ordered Hf<sub>0.25</sub>Zr<sub>0.25</sub>Ti<sub>0.5</sub>O<sub>2</sub> [Cm, #8], vanadium-on-Ti substitution (site 1 of 2), substitution level 1/6 by r²SCAN -> lattice constant a 10.84 Å, b lattice parameter 3.901 Å, length of lattice vector c 7.739 Å, avg. dopant–NN distance (6 neighbors) 1.947 Å, relative change in volume per atom -0.302 %
beta-Si<sub>3</sub>N<sub>4</sub>, neutral N vacancy (V<sub>N</sub>) (site 1 of 2), Si-rich environment, 42 atoms per supercell by PBE (remark: doubtful: it includes the strain energy of another functional's geometry) -> formation energy 3.6 eV
D023 ZrAl3 [I4/mmm], (100) surface, 8.0 Å film by PBEsol -> calculated band gap 0.0 eV [experimental value: bulk ZrAl3 (tetragonal, I4/mmm): band gap = 0 eV (a metal, no gap)]
Al<sub>2</sub>Pd (111) surface [Fm-3m, #225], 13.7 Å thin film by LDA (VWN) -> density of states within about 0.2 eV of the Fermi energy 0.411 states/eV per atom
Hf5ZrTiN7 [Cm], neutral N vacancy (site 7 of 7), 42-atom cell, from the pure elements by PET-OMat-S (machine-learned potential) -> formation energy 3.0 eV
CoPtLu<sub>2</sub>Sb<sub>2</sub> [R3m, #160] by PW91 -> calculated band gap 0.0 eV
KCNS [Pbcm, #57] by HSE06@PBE -> calculated band gap 5.3 eV
TaAs (110) surface [I4<sub>1</sub>md, #109], 4.9 Å thin film by PBE -> γ<sub>surf</sub> 1.5 J m-2
Ti2CN [R-3m], (11-20) surface, 7.5 Å film by PET-OMAD-S (machine-learned potential) -> γ<sub>surf</sub> 3.5 J m-2
ordered Mg<sub>0.5</sub>Zn<sub>0.5</sub>O [Cmmm, #65] by rigid-ion Morse (force field) -> mean atomic volume 12 Å³ per atom
ordered Mg<sub>0.5</sub>Zn<sub>0.5</sub>SiN<sub>2</sub> [Pc, #7] by HSE06+D3(BJ) -> calculated band gap 4.8 eV
MoTaS<sub>4</sub> [Pmmn, #59], two-dimensional (2D) nanosheet, 1L nanosheet by r2SCAN+rVV10 -> ΔH<sub>f</sub> -1.1 eV per atom
Bi<sub>2</sub>Te<sub>2</sub>S [R-3m, #166], two-dimensional (2D) nanosheet, layer count 3 by MACE-MPA-0+D3(BJ) (machine-learned potential) -> cleaving energy 0.4 J m-2
NiAs-type PtSb (10-10) surface, 11.0 Å thin film by PET-OMAD-S (machine-learned potential) -> γ<sub>surf</sub> 0.7 J m-2
GaP [C2/m], neutral Ga interstitial, under -1% of biaxial strain in the (11-20) plane, 36-atom cell by r²SCAN -> calculated maximum gap around the Fermi energy 0.937 eV, calculated HOMO-LUMO gap 0.000 eV [experimental value: undoped GaP (phase not stated): band gap = 2.24 eV (indirect, approximate)]
TiNiSi2 [P4/mmm], neutral Si vacancy (site 2 of 2), 32-atom cell by PBEsol -> density of states within about 0.4 eV of the Fermi energy 0.538 states/eV per atom